* SrPdZnGa2 (I-4m2), neutral Sr vacancy, 25-atom cell, from the pure elements: vdW-DF2 (remark: doubtful: it includes the strain energy of another functional's geometry) defect formation enthalpy ΔH_f 2.06 eV
* Ca2MnPd9 (P4/mmm), neutral Pd vacancy (site 1 of 4), 24-atom cell, from the pure elements: SOGGA11 (remark: doubtful: it includes the strain energy of another functional's geometry) defect formation enthalpy ΔH_f 1.06 eV
* Ag2CuSiS4 (I-4), neutral Ag vacancy (site 1 of 2), 32-atom cell, from the pure elements: rMS-RPBEl (remark: doubtful: it includes the strain energy of another functional's geometry) defect formation enthalpy ΔH_f 0.65 eV
* Au4 Ga3 Sn3 (P3m1, trigonal), neutral Ga-on-Au antisite (site 2 of 4), 40-atom simulation cell, with respect to the elemental phases: DFT-r2SCAN defect formation enthalpy ΔH_f 0.66 eV